{"compound": "CH3-terminated amorphous SiO2 (4.1 Si-CH3 nm⁻²)", "system": "C atom (in a molecule with no bond to the surface; bonded to 3 C) of intact adsorbed benzaldehyde, at a coverage of 0.69/nm²", "method": "HSE06 ΔSCF on r2SCAN+rVV10 geometries", "remark": "its lab check passed, but had no case like this; one small patch, and a learned potential made the glass; at best metastable, as a reacted form is lower", "core-level C 1s binding energy (from the vacuum level of the adsorbate-free surface, calibrated to one measured line) [eV]": 289.75}
{"compound": "uncovered (0001) face of ruthenium", "system": "C atom (in CH3; bonded to 3 H, and to 3 Ru of the surface) of the adsorbed product of the step NMe2* → NMe* + CH3* (earlier: NMe2 is adsorbed alone), at a coverage of 0.99/nm²", "method": "PBEsol ΔSCF on r2SCAN+rVV10 geometries", "remark": "its lab check passed, but had no case like this; the product may have lower forms", "core-level C 1s binding energy (from the Fermi level, calibrated to one measured line) [eV]": 284.29}
{"compound": "hydroxylated monoclinic HfO2(-111), with 2.3 terminal OH and 2.3 bridging OH per nm²", "system": "C atom (in C7H9Ru; bonded to H, 2 C and Ru; one of 4 alike) of the adsorbed product of the step O-H* + Ru(EtCp)2 → O-Ru(EtCp)* + EtCpH, coverage 0.76 per nm²", "method": "HSE06 ΔSCF on r2SCAN+rVV10 geometries", "remark": "its lab check passed, but had no case like this; the product may have lower forms", "core-level C 1s binding energy (from the vacuum level of the adsorbate-free surface, calibrated to one measured line) [eV]": 289.89}
{"compound": "TiN(111) with a mixed O/OH termination (O:OH = 2:1) filling all sites of the next N layer", "system": "C atom (in C7H18NSi, which has no bond to the surface; bonded to 3 H and Si; C-Si 1.87 Å) of reacted trimethyl(pyrrolidino)silane (turned into C7H18NSi (with H from the slab, with no bond to the surface)), at a coverage of 1.08/nm²", "method": "RPBE ΔSCF on r2SCAN+rVV10 geometries", "remark": "its lab check passed, but had no case like this; an idealized termination; other products may be lower; a charge-transfer final state, so the main line may lie higher", "core-level C 1s binding energy (from the Fermi level, calibrated to one measured line) [eV]": 286.05}
{"compound": "uncovered (110) face of molybdenum", "system": "C atom (bonded to 3 H and C; C-C 1.51 Å) of intact adsorbed acetone, at a coverage of 0.89/nm²", "method": "RPBE ΔSCF on r2SCAN+rVV10 geometries", "core-level C 1s binding energy (from the Fermi level, calibrated to one measured line) [eV]": 284.60}
{"compound": "clean α-Al2O3(0001)", "system": "C atom (bonded to 3 H and Al, and to Al of the surface; one of 2 alike) of intact adsorbed AlMe2(OiPr), at a coverage of 0.73/nm²", "method": "r2SCAN ΔSCF on r2SCAN+rVV10 geometries", "remark": "its lab check passed, but had no case like this; at best metastable, as a reacted form is lower", "core-level C 1s binding energy (from the vacuum level of the adsorbate-free surface, calibrated to one measured line) [eV]": 289.51}
{"compound": "Si(100)-(2×1), with one OH and one H on each dimer, and every OH on the same side of the row", "system": "C atom (in C3H6O2; bonded to 2 O and C, and to Si of the surface) of reacted EtCOOH (inserted into a surface Si-Si bond), coverage 0.85 per nm²", "method": "HSE06 ΔSCF on r2SCAN+rVV10 geometries", "remark": "other products may be lower", "core-level C 1s binding energy (from the vacuum level of the adsorbate-free surface, calibrated to one measured line) [eV]": 291.83}